DFT results

r²SCAN+rVV10 with HSE06 band edges predicts that the CsPbCl3 (100)/GaAs (100) interface, fit 2 has a valence offset (film less substrate) of -0.476 eV and a conduction offset (film less substrate) of -0.229 eV.
DFT (r2SCAN) gives boron in copper at 650 K a free energy of segregation to grain boundaries of -1.43 eV, a segregation energy at the deepest site of -1.69 eV and a volume added per dissolved atom of 10.3 Å³.
r²SCAN+rVV10 predicts that VB (010) on top of PdP2O6 (010) has a shortest distance across of 1.94 Å.
DFT (r2SCAN) gives a (104) slab of Ti2GaGe3 (space group Amm2) a surface energy of 1.42 J/m2.
r²SCAN+rVV10 gives Sm2O2S (0001) on top of GaAs (111)B a work of separation of 1.07 J/m², a shortest distance across of 1.81 Å and an interface dipole of -0.639 eV.
r²SCAN+rVV10 gives La2Zr2O7 (110) on top of PrAlO3 (11-20), fit 2 a work of separation of 1.47 J/m², a shortest distance across of 1.85 Å and an interface dipole of -0.791 eV.
r²SCAN+rVV10 gives MgAl2O4 (111) on top of Ba3As2O8 (0001) a work of separation of 2.22 J/m², a shortest distance across of 1.88 Å and an interface dipole of 0.921 eV.
r²SCAN+rVV10 predicts that HoNiSb (110) on top of CuCl (110) has a work of separation of 1.35 J/m², a shortest distance across of 2.31 Å and an interface dipole of -0.860 eV.
HSE06 with spin–orbit coupling predicts that GaP0.25As0.75/Al0.25Ga0.75As0.25P0.75, (001) orientation, at the in-plane lattice constant of GaAs has an electron barrier from the first layer into the second of -0.0540 eV, a hole barrier from the first layer into the second of 0.283 eV, a calculated first layer's gap of 1.51 eV and a calculated second layer's gap of 1.74 eV.
r²SCAN+rVV10 gives CoF2 (101) on top of GeS (100) a work of separation of 0.337 J/m², a shortest distance across of 2.81 Å and an interface dipole of 0.114 eV.
DFT (r2SCAN) predicts that the amorphous ZrO2/SrTi interface (remark: a learned potential made the glass; this method failed a lab check: effective work function on HfO₂) has an effective work function of 3.55 eV.
r²SCAN+rVV10 gives ScS (100) on top of Au (100) a work of separation of 1.68 J/m², a shortest distance across of 2.74 Å and a contact potential of -2.49 eV.
r²SCAN+rVV10 gives MnPt (001) on top of CrB4 (101) a work of separation of 3.55 J/m², a shortest distance across of 2.17 Å and a contact potential of -0.620 eV.
r²SCAN+rVV10 gives SrZn2P2 (0001) on top of cubic HfO2 (111) a work of separation of 0.551 J/m², a shortest distance across of 2.03 Å and an interface dipole of 0.841 eV.
r²SCAN+rVV10 gives Sn(100) on W2C(101) (ζ-Fe2N structure) a work of separation of 2.42 J/m², a work of adhesion (at most twice the metal's surface energy) of 1.19 J/m², a contact angle of 0 degrees and a spacing of 1.92 Å.
r²SCAN+rVV10 with HSE06 band edges gives the MgCN2 (01-12)/RbSmS2 (10-11) interface (remark: 4f levels left out) a valence offset (film less substrate) of -0.205 eV and a conduction offset (film less substrate) of 1.73 eV.
r²SCAN+rVV10 with HSE06 band edges predicts that Fm-3m PbTe(100) on Fm-3m SrO(100) has a valence offset (film less substrate) of 1.17 eV and a conduction offset (film less substrate) of -3.22 eV.
r²SCAN+rVV10 gives HfC (100) on top of cubic TaN (100) a work of separation of 1.88 J/m², a shortest distance across of 2.04 Å and a contact potential of 1.12 eV.
HSE06 with spin–orbit coupling gives Zn0.1875Cd0.8125S0.0625Se0.9375/AlAs0.5Sb0.5 on InP(110) (remark: this method failed a lab check: barrier for electrons) an electron barrier from the first layer into the second of 0.959 eV.
DFT (r2SCAN) predicts that Rh2B (space group Pnma) has a net moment of 0.00 μB/atom.
r²SCAN+rVV10 with HSE06 band edges predicts that the ZnP2 (001)/AlInP2 (001) [zincblende (100)] interface has a valence offset (film less substrate) of -0.122 eV and a conduction offset (film less substrate) of -0.184 eV.
a dielectric-dependent hybrid with spin–orbit coupling predicts that β-In0.25Al0.75GaO3/β-Ga2O3, (010) orientation, at the in-plane lattice constant of β-Ga2O3 (remark: this method failed a lab check: barrier for holes) has a hole barrier from the first layer into the second of 0.0178 eV.
r²SCAN+rVV10 with HSE06 band edges predicts that the Mg3Sb2 (10-11)/Zn2SnO4 (001) [spinel (100)] interface has a valence offset (film less substrate) of 3.01 eV and a conduction offset (film less substrate) of 0.716 eV.
r²SCAN+rVV10 predicts that GeSb2Te4 (0001) on top of CaPdF6 (01-12) has a work of separation of 0.305 J/m², a shortest distance across of 2.76 Å and an interface dipole of -1.24 eV.